DFT results

## SiO2 on (110)-oriented Si, Si atom (bonded to 1 O at 1.62 Å and 3 Si at 2.32 to 2.34 Å; bonded to the added O; 3.2 Å into the Si from the interface) at interstitial O (charge 0; 2.0 Å into the Si from the interface) in a stack
PBEsol ΔSCF on HSE06 geometries results
remark: atoms' shifts narrowly missed their lab check; one small model of the interface; the frozen core made Si's shifts 12% too large in test molecules
ΔEB(Si 2p) referenced to the mean EB inside the Si without the defect: 0.63 eV
initial-state (IS) core-level shift ΔEIS of Si 2p, with the mean binding energy inside the defect-free silicon taken as zero: 0.30 eV
final-state relaxation part of the Si 2p chemical shift vs. the average line inside defect-free silicon: 0.33 eV

## Si4O5N2 on (001)-oriented Si, Si atom (bonded to 3 Si at 2.37 to 2.44 Å; 3.2 Å from the defect's centre; 0.8 Å into the Si from the interface) at an O vacancy with added H (charge -1; 2.1 Å into the amorphous Si4O5N2 from the interface) in a stack
HSE06 ΔSCF results
remark: atoms' shifts narrowly missed their lab check; one small model of the interface; the frozen core made Si's shifts 12% too large in test molecules
Si 2p CLS vs. the same atom with the defect absent: -2.41 eV

## amorphous SiO2 on an amorphous InGaZnO4 substrate (structural model 2), Si atom (bonded to 1 H at 1.53 Å and 3 O at 1.58 to 1.60 Å; bonded to the added H; 3.4 Å into the amorphous SiO2 from the interface) at an O vacancy with added 2 H (charge +2; 1.1 Å into the amorphous SiO2 from the interface) in a stack
PBEsol ΔSCF on HSE06 geometries results
remark: atoms' shifts narrowly missed their lab check; one small model of the interface; the frozen core made Si's shifts 12% too large in test molecules
Si 2p XPS peak shift toward higher binding energy from the average position inside the amorphous SiO2 before the defect is introduced: 0.47 eV
initial-state Si 2p CLS vs. the mean line of the defect-free a-SiO2 interior: 0.89 eV
core-hole screening part of the silicon 2p XPS peak shift from the mean position inside the defect-free amorphous SiO2 layer: -0.42 eV

## SiO2 layer on the 4H-SiC(11-20) surface, Si atom (bonded to 2 O at 1.62 to 1.74 Å and 2 C at 1.86 to 1.88 Å; 1.9 Å from the defect's centre; 0.7 Å into the 4H-SiC from the interface) at a C vacancy (charge 0; 0.8 Å into the 4H-SiC from the interface) in a stack
r2SCAN ΔSCF on HSE06 geometries results
remark: atoms' shifts narrowly missed their lab check; one small model of the interface; atoms move off their sites; the frozen core made Si's shifts 12% too large in test molecules
ΔEB(Si 2p) relative to the mean EB inside the 4H-SiC without the defect: 1.57 eV

## (1-100) GaN capped with SiO2, Si atom (bonded to 3 O at 1.62 to 1.65 Å and 1 Si at 2.41 Å; 1.3 Å from the defect's centre; 3.6 Å into the amorphous SiO2 from the interface) at an O vacancy (charge 0; 4.3 Å into the amorphous SiO2 from the interface) in a stack
HSE06 ΔSCF results
remark: atoms' shifts narrowly missed their lab check; one small model of the interface; the frozen core made Si's shifts 12% too large in test molecules
Si 2p CLS vs. the same atom with the defect absent: -0.72 eV

## m-HfO2(001)/a-SiO2 heterostructure, Si atom (bonded to 1 H at 1.46 Å and 3 O at 1.60 to 1.66 Å; bonded to the added H; 1.4 Å into the amorphous SiO2 from the interface) at interstitial H (charge -1; 1.5 Å into the amorphous SiO2 from the interface) in a stack
HSE06 ΔSCF results
remark: atoms' shifts narrowly missed their lab check; one small model of the interface; atoms move off their sites; the frozen core made Si's shifts 12% too large in test molecules
Si 2p XPS peak shift toward higher binding energy from the average position inside the amorphous SiO2 before the defect is introduced: -2.06 eV